{"compound": "Si(100)-(2×1), with one NH2 and one H on each dimer, and every NH2 on the same side of the row", "system": "band of the rock of NH2 bonded to Si (3 modes per cell) at the reacting site before the step N-H* + SiMe3(NMe2) → N-SiMe3* + HNMe2, 1.2 nm² cell", "method": "rev-vdW-DF2", "remark": "not checked against measurements", "integrated IR absorption intensity per cell, polarised along the surface normal [km/mol]": 1.5}
{"compound": "(101)-oriented alpha-cristobalite SiO₂ with 4.9 Q3 Si-OH surface sites per nm²", "system": "band of the antisymmetric C-H stretch of CH3 bonded to C (the lower in wavenumber of 2 such; 2 modes per cell) at the reacting site after the step O-H* + Hf(MeCp)2Me(OMe) → O-Hf(MeCp)2(OMe)* + CH4, 1.6 nm² cell", "method": "GGA-PBEsol", "remark": "not checked against measurements; the product may have lower forms; rough, from few k-points", "in-plane infrared intensity Ix + Iy per cell [km/mol]": 5.4}